crystal, space group, system, theory, remark, result
wurtzite aluminum nitride, "P63mc, #186", "lithium–hydrogen defect pair (Li_Al–H_i), charge +1, spin 1, about Cs symmetry, nucleus: N with 3 Al at 1.90 to 1.94 Å and 1 Li at 2.03 Å, with the most spin, mean of 2 alike", HSE06 hybrid DFT, the ground state is unsure, isotropic ¹⁴N hyperfine coupling a 9.51 MHz; axial ¹⁴N hyperfine coupling b (A∥ = a + 2b) 17.6 MHz; quadrupole coupling eQVzz/h of ¹⁴N 5.67 MHz; field-gradient asymmetry η 0.05; net spin on the atom (in its Voronoi cell) 0.753 electrons; net s spin on the atom (in its PAW sphere) 0.017 electrons
wurtzite gallium nitride, "P63mc, #186", "iron–scandium defect pair (Fe_Ga–Sc_Ga), charge 0, spin 5/2, about C1 symmetry, nucleus: N with 3 Ga at 1.94 to 1.95 Å and 1 Fe at 1.97 Å, 1.97 Å from the atom with the most spin, mean of 2 alike", PBEsol on HSE06 geometries, -, isotropic ¹⁴N hyperfine coupling a 4.31 MHz; axial ¹⁴N hyperfine coupling b (A∥ = a + 2b) 0.94 MHz; quadrupole coupling eQVzz/h of ¹⁴N -0.71 MHz; net spin on the atom (in its Voronoi cell) 0.197 electrons